clean (2 × 1) Si(001) surface, band of the symmetric Si-H stretch of SiH2 bonded to C and Ge (one mode per cell) at the reacting site after the step SiH3CH3(g) → SiH2CH3* + H* (at neighbouring atoms of two dimers in one row (bare Ge and bare Ge)), 2.4 nm² surface cell | r2SCAN+rVV10 (remark: not checked against measurements; this method's intensities are noisy on Si and Ge, and weak ones by twofold or more; the product may have lower forms) | IR intensity per cell with the field normal to the surface 24 km/mol